a mean-field microkinetic model on r2SCAN+rVV10//rev-vdW-DF2 (worse than guessing on published processes) predicts that Mo thermal ALD on Mo(321) with MoCl4 as the precursor and NH3 as the co-reactant (doses: 10 Pa for 2 s then 100 Pa for 10 s, with 5 s purges) (remark: this model missed its lab check; every site acts as a step edge in the model; saturation is unsure, as dense layers rebuild the surface; no growth of Mo, with solid MoCl2 favoured; that may be false, as this functional puts deposition too far uphill) has a net per-cycle Mo growth at 300 °C of 0.00 atoms/nm².

a mean-field microkinetic model on r2SCAN+rVV10//rev-vdW-DF2 (worse than guessing on published processes) predicts that thermal ALD of MoSi2 on Si-terminated hexagonal MoSi2(10-11) from MoOCl4, then SiCl4, then H2 (doses: 10 Pa for 2 s then 100 Pa for 10 s then 100 Pa for 10 s, with 5 s purges) (remark: this model missed its lab check; some by-products' volatility is assumed; saturation is unsure, as dense layers rebuild the surface; no growth of MoSi2, with solid MoCl2 favoured; that may be false, as this functional puts deposition too far uphill) has a net per-cycle Mo growth at 100 °C of 0.00 atoms/nm², a net per-cycle Si growth at 100 °C of -0.036 atoms/nm², a net per-cycle Mo growth at 200 °C of 0.00 atoms/nm² and a net per-cycle Si growth at 200 °C of 0.00 atoms/nm².